Computed values

Q: What does r2SCAN give for the (001) surface of Ca2Pt7AlP3 (I-4m2) (ending in Ca over Pt and, on the other side, ending in P over 2 Pt)?
A: The γ_avg is 1.30 J/m2 and the mean direction-averaged surface stress (tensile positive) is 1.6 N/m.